Computed values

compound  symmetry  theory  volume per atom [Å^3/atom]
rhombohedral Li2NbTaO6  R3  DFT-LDA  10.7